Simulation summary

CH₃CH₂C on the (211) surface of iridium by RPBE//rev-vdW-DF2 (remark: the same calculation in rev-vdW-DF2 missed its lab check) -> ΔE_form (ref. CH₄(g) and H₂(g)) 2.20 eV
NH(ad) on Ru(0001) precovered with the same species at an areal density of 5.9 nm⁻², 1.02 nm² cell by RPBE//rev-vdW-DF2 (remark: the same calculation in rev-vdW-DF2 missed its lab check on clean surfaces) -> ΔE_form (ref. NH₃(g) and H₂(g)) 0.13 eV, weakening of adsorption relative to the clean surface (positive if weaker) 0.39 eV
SiHOC(CH3)(CHC(CH3)(O)) adsorbed on Sc/Si-terminated ScSi(010) (axes c < a < b) by RPBE//rev-vdW-DF2 (remark: the same calculation in rev-vdW-DF2 missed its lab check; the program warned about an electronic state) -> formation energy relative to CH₄(g), H₂O(g), SiH₄(g) and H₂(g) 4.62 eV
CHCHC on the (110) surface of molybdenum by rev-vdW-DF2 (remark: this method missed its lab check) -> ΔE_form (ref. CH₄(g) and H₂(g)) 2.13 eV